Computed values

| formula | space group | system | theory | remark | result | measured |
|---|---|---|---|---|---|---|
| rhombohedral FePbO3 | R-3, rhombohedral | 2D form, 2-layer | TASK | - | maximum local spin moment 4.139 μ_B | - |
| orthorhombic UWB4 | Cmmm, orthorhombic | - | HSE03 | doubtful | maximum local spin moment 1.544 μ_B | - |
| cubic K3ReH6(110) surface | Fm-3m, cubic | t_film = 9.0 Å | DFT-HSE06 | - | maximum local spin moment 0.590 μ_B | - |
| rhombohedral RbCeS2 | R-3m, rhombohedral | - | DFT-PBEsol | - | maximum local spin moment 0.912 μ_B | - |
| Li2O | Fm-3m | Ge substituting for O, 1 in 16 | DFT-PBEsol | doubtful: two programs disagree under PBEsol | maximum local spin moment 0.431 μ_B | - |
| monoclinic Lu2Si2O7 | C2/m, monoclinic | Hf substituting for Lu (HfLu), site fraction 1/6 | DFT-r2SCAN | doubtful: differences from other cells or methods may come from unequal k-meshes, smearings or other settings | maximum local spin moment 0.341 μ_B | - |
| Ti2BrI5 | Amm2 | - | r2SCAN+D3(BJ)-ATM | doubtful: the cell's symmetry or starting geometry may have kept it from a lower structure | maximum local spin moment 0.924 μ_B | - |
| trigonal CrSCl | P3m1, trigonal | 2D form, 1 ML | r2SCAN+rVV10 | - | maximum local spin moment 2.918 μ_B; m_L (most magnetic element) -0.013 μ_B | - |
| tetragonal Rb2VF2Br4(100) surface | I4/mmm, tetragonal | t_film = 11.2 Å | DFT-r2SCAN | - | maximum local spin moment 0.988 μ_B | - |
| OsHCl6 | C2/m | - | SCAN+rVV10 | - | maximum local spin moment 1.870 μ_B | - |
| trigonal InGa2TeSe2 | P3m1, trigonal | neutral Ga monovacancy (VGa) (next to 1 In and 3 Se), 48-atom supercell | r2SCAN+D3(BJ) | - | maximum local spin moment 0.084 μ_B | - |
| HCoOCl | P63mc | (11-20) surface, 6.6 Å film | DFT-PBEsol | - | maximum local spin moment 2.440 μ_B | - |
| trigonal NaTl2CrCl6 | P-3m1, trigonal | - | TASK | - | maximum local spin moment 3.187 μ_B | - |
| monoclinic MnCO3 | P2/c, monoclinic | - | MS-B86bl | not the ground state | maximum local spin moment 4.592 μ_B | MnCO3 (calcite, R-3c): ordered moment = 5 μB (for Mn) |
| monoclinic Y2V2O7 | C2/m, monoclinic | - | DFT-PBEsol | - | maximum local spin moment 0.774 μ_B | - |
| trigonal Sr3Mn2FeO9 | P3m1, trigonal | - | HISS | - | maximum local spin moment 3.711 μ_B | - |